HfO2(-111) (monoclinic, fluorinated, F coverage 18.3 nm⁻²), C atom (bonded to 2 O and C) of intact adsorbed EtCOOH, areal coverage of 0.76 per square nanometer by r2SCAN+rVV10 (remark: the surface is metastable, as it has a lower form; a bond of the surface opens) → shortest bond length C-O 1.25 Å, longest bond length C-O 1.30 Å, bond length C-C 1.49 Å, height above the adsorbate-free surface's top heavy atom 1.1 Å
ZrO2(-111) (monoclinic, clean surface), C atom (bonded to 2 O and C, and to O of the surface) of intact adsorbed EtCOOH, areal coverage of 0.75 per square nanometer by r2SCAN+rVV10 (remark: at best metastable, as a reacted form is lower; a bond of the surface opens) → shortest bond length C-O 1.33 Å, longest bond length C-O 1.50 Å, bond length C-C 1.51 Å, bond length C-O (to the surface) 1.42 Å, height above the adsorbate-free surface's top heavy atom 1.0 Å